First-principles data

* gas-phase reaction Si(CH3)2(N(CH3)2)2 + Si(OCH3)(OSiH3)3 → Si(CH3)2(OCH3)(N(CH3)2) + Si(OSiH3)3(N(CH3)2), second reactant: a molecular model of a methoxy group; surface modeled: silica: transition-state theory with Eckart tunneling on ωB97M-V//ωB97X-D3(BJ) (remark: not checked against measurements; part of the path wasn't followed, so the barrier may be higher) log10 of the per-collision reaction probability at 100 °C in the high-pressure limit -20.6, log10 of the per-collision reaction probability at 200 °C in the high-pressure limit -18.4, log10 of the per-collision reaction probability at 300 °C in the high-pressure limit -16.9, log10 of the per-collision reaction probability at 400 °C in the high-pressure limit -15.8
* clean AlN(10-10), reaction AlCl3(g) → AlCl2* + Cl* (dissociative adsorption; AlCl2 goes to the N atom and Cl to the Al atom) at two bonded surface atoms (bare Al and bare N), 1.23 nm² cell: r2SCAN+rVV10 (remark: this method missed its lab check on barriers) transition-state energy relative to the adsorbed state 0.24 eV, transition-state energy relative to the separated reactants -4.03 eV, reverse activation barrier Ea(rev) 0.35 eV
* the gas-phase dissociative ionization e⁻ + IrOF2 → IrOF + F⁺ + 2 e⁻: CCSD(T)//ωB97X-D3(BJ) (remark: not checked against measurements; some of this molecule's thresholds have a large triples correction) thermochemical threshold at 0 K 20.31 eV
* freestanding (001)-oriented ZrO2 thin film 3 cation layers thick, cut from the ferroelectric orthorhombic Pca2_1 phase, Ps along c, 1 × (OH⁻ on the + face, H⁺ on the − face) adsorbed per cell of area 27 Å²: r2SCAN on r2SCAN+rVV10 geometries (remark: not checked against measurements; rough, as the bare film leaves this phase) adsorption energy ΔE_ads of H2O on the bare slab, normalized per pair of surface charges added (negative if stabilizing) -0.651 eV
* Zn2SiO4 in non-crystalline form, reaction Zn-O + H2O → Zn-OH + H-O of one molecule with one Zn-O bond, for cleavage of one typical Zn–O bond of length 2.07 Å, Zn center bound to 5 O, departing O bound to 1 Si and 3 Zn, angles at O of 96°, 117° and 121° to the bond: PBE0-D3(BJ) on r2SCAN+rVV10 geometries (remark: barely checked against measurements; a learned potential made the glass; other bonds change too; probably about 0.2 eV too low, to judge by coupled cluster on molecules; the search is unsure in glasses with a metal; a higher saddle may lie on the way) saddle-point energy (isolated molecule + pristine glass taken as zero) 1.27 eV, ΔE‡ relative to the molecule's lowest minimum beside the bond 0.68 eV
* bimolecular gas-phase insertion step SiH2 + VCl4 → V(SiH2Cl)Cl3: collision theory for hard spheres 5 Å across (remark: not checked against measurements; no saddle was found, and the real rate may be far lower; one step's saddle wasn't found in DFT; may be far slower at low pressure) log10 k∞ at 100 °C (upper limit, k∞ in cm³ molecule⁻¹ s⁻¹) -9.4, log10 k∞ at 200 °C (upper limit, k∞ in cm³ molecule⁻¹ s⁻¹) -9.3, log10 k∞ at 300 °C (upper limit, k∞ in cm³ molecule⁻¹ s⁻¹) -9.3, log10 k∞ at 400 °C (upper limit, k∞ in cm³ molecule⁻¹ s⁻¹) -9.2
* surface reaction Rh(cyclo[CCHCHCHCH])(cod)(ads) → Rh(cod)(ads) + cyclo[CCHCHCHCH](ads) on Rh(111), cod: 1,5-cyclooctadiene: r2SCAN+rVV10//rev-vdW-DF2 (remark: this method puts whole depositions too far uphill; the slab's lower magnetic state isn't used) ΔE_rxn (species adsorbed separately) 0.56 eV
* bare Mo(110) slab, reaction SiH2(NEt2)2 → C8H21N2Si* + H* (by C-H scission; SiH2(NEt2)2 = bis(diethylamino)silane) at a full inhibitor layer of butanethiol (bound by BuSH → C4H9S* + ½ H2; 5.9 per nm²), less one molecule per cell,, 1.54 nm² periodic slab model: rev-vdW-DF2//r2SCAN+rVV10 (remark: not checked against measurements) energy change of reaction from isolated reactants to adsorbed products 0.35 eV
* amorphous ternary oxide containing indium and zinc in a mole ratio of 5 to 1, In atom (bonded to 5 O; 2.80 Å from the defect) at an O vacancy (charge 0; the missing O was bonded to 4 In; nearest metals In at 1.8 Å, In at 2.0 Å, In at 2.8 Å, In at 2.8 Å and In at 3.7 Å): LAK on r2SCAN geometries (remark: such values missed their lab check, which had only other elements; a learned potential made the glass; the structure isn't a minimum in HSE06; it may ionize in a larger cell; includes a lasting rearrangement of the glass) ¹¹⁵In quadrupolar coupling constant C_Q -158 MHz
* clean NiAl(110), Cl atom (bonded to Al) of intact adsorbed AlCl3, adsorbate coverage of 1.08 per nm²: PBEsol ΔSCF on r2SCAN+rVV10 geometries (remark: its lab check passed, but had no case like this) Cl 2p3/2 binding energy (referenced to the Fermi level, calibrated to one measured line) 198.55 eV
* orthorhombic Al1 Hf1 (#63), substitutional Al on the Hf sublattice paired with a single Hf vacancy: DFT (PBEsol) (remark: the same calculation in r2SCAN missed its lab check on diffusion in compounds; its lowest form is Al vacancy plus 2 × Al on Hf's site) effective formation energy at 300 °C and exact stoichiometry 3.75 eV
* 5-layer stack of BN in Ab Ba Cb Bc Cb stacking, atomic planes listed from the bottom, A/B/C for anions and a/b/c for cations: rev-vdW-DF2 with spin-orbit coupling (remark: not checked against measurements) energy of the top of the valence band measured from the vacuum level on the upper side, at 0.93 of the distance from Γ to K -6.036 eV, layer 1 contribution to the VBM (layers counted from the bottom) 0.00 %, layer 2 contribution to the VBM (layers counted from the bottom) 1 %, layer 3 contribution to the VBM (layers counted from the bottom) 20 %, layer 4 contribution to the VBM (layers counted from the bottom) 44 %, layer 5 contribution to the VBM (layers counted from the bottom) 36 %
* SiCl4 on a β-Si3N4(10-10) substrate with NH2 and NH areal densities of 4.5 and 4.5 nm⁻², respectively, associative (non-dissociative) adsorption at 0.76 nm⁻²: CCSD(T)-corrected RPA+rSE//r2SCAN+rVV10 (remark: not checked against measurements; the cluster correction is less sure than usual) binding energy to the surface (negative if bound) -0.73 eV
* F/TiN(100) at a coverage of 5.6 atoms/nm² on the initially bare surface, recoil ejection of F from the surface, 0.71 nm² slab at 0 K, outermost F with 1 bond to substrate Ti, launched at 6.625 eV along the outward normal, single run: r2SCAN molecular dynamics (remark: the fragment may still share charge with the slab where its flight was stopped) normal kinetic energy of the F atom at 6.85 fs 5.15 eV, normal kinetic energy of the F atom at 14.96 fs 3.46 eV, normal kinetic energy of the F atom at 23.1 fs 2.46 eV, normal kinetic energy of the F atom at 34.72 fs 1.80 eV, normal kinetic energy of the F atom at 47.89 fs 1.52 eV
* Sb_Sn in a puckered SnS single layer without substrate: rev-vdW-DF2 (remark: one charge is never the lowest in HSE06 (negative U); such values missed their lab check) transition level ε(0/+) measured from the VBM 1.16 eV, transition level ε(0/+) measured down from the CBM 0.34 eV, vacuum-referenced (+1/0) charge transition level -3.63 eV, transition level ε(-/0) measured from the VBM 1.18 eV, transition level ε(-/0) measured down from the CBM 0.33 eV, vacuum-referenced (0/-1) charge transition level -3.61 eV
* gas-phase reaction BH2N(C(CH3)(NCH(CH3)2))(CH(CH3)2) → BH2N(C(CH3)(NCH(CH3)2))(CHCH3) + CH3: a collision-limit estimate on ωB97M(2)//PBE0-D3(BJ) with Lindemann falloff (remark: not checked against measurements) lg(k_upper / s⁻¹) at 300 °C, 100 Pa of N2 -11.3
* tetragonal (P42/nmc) Hf0.5Zr0.5O2 with Cr on 6.25% of the cation sites and compensating vacancies on 1.56% of the O sites, stress-free, one quasi-random Hf15Zr15Cr2O63 cell: HSE06 on r2SCAN+rVV10 geometries (remark: the same calculation in r2SCAN+rVV10 missed its lab check; the tetragonal cell is distorted, and is tetragonal only on average) energy difference from the polar Pca2_1 phase, E − E(Pca2_1) 38.3 meV per formula unit
* oxygen interstitial (O_i) in a-In-Ga-Zn-O with In:Ga:Zn = 1:1:2, at a site where it rests at charge 0 as a peroxide ion, with O bonded to Ga at 1.97 Å, Ga at 2.05 Å, and O bonded to Ga at 1.92 Å, Zn at 1.95 Å, Fermi level at the conduction band minimum, against ½O2: DD-PBE0 (remark: a learned potential made the glass; not checked against measurements, and a related check on crystals missed; one site in one model; includes a lasting rearrangement of the glass) formation energy of the defect in the -2 charge state -1.54 eV
* amorphous In-Ga-Zn oxide (In:Ga:Zn = 3:1:1), O atom (bonded to 2 In, 1 Ga and 1 Zn at 1.88 to 2.37 Å), defect-free, quenched sample 3: r2SCAN with semicore states (remark: such values missed their lab check; a learned potential made the glass) nuclear quadrupole coupling constant C_Q of ¹⁷O -1.98 MHz
* isolated system of one neutral hafnium atom and one neutral bismuth atom, lowest state found, E_int/Vnn, with Vnn the nuclear repulsion energy: scalar-relativistic r2SCAN (remark: not checked against measurements) screening function at r = 1 Å 0.00403, screening function at r = 1.1 Å 0.00287
* the gas-phase dissociative ionization e⁻ + Te(SiMe3)Cl → TeCl⁺ + SiMe3 + 2 e⁻: ωB97M-V//ωB97X-D3(BJ) (remark: not checked against measurements) thermochemical threshold at 0 K 11.79 eV
* bare Ru(0001) slab, NH3 adsorbed on a full inhibitor layer of acetylacetone (enol) (bound by Hacac → C5H7O2* + ½ H2; 2.5 per nm²), 1.57 nm² periodic slab model: optB88-vdW//r2SCAN+rVV10 (remark: r2SCAN+rVV10 missed its lab check on layers' densities and losses) adsorption energy of the intact molecule, negative when bound -0.63 eV
* gaseous RhS2, name: rhodium disulfide: ωB97M-V//ωB97X-D3(BJ) (remark: a ground state's spin is unsure; a species has a lower, rearranged form) ground state multiplicity M 4
* reaction Al(CH3CH(CH3)O)(CH3)2* → Al(CH3CH(CH3)O)(CH3)* + CH3* on Al-terminated γ-TiAl(110): RPBE//rev-vdW-DF2 (remark: this method puts whole depositions too far uphill) ΔE_rxn (species adsorbed separately) -0.16 eV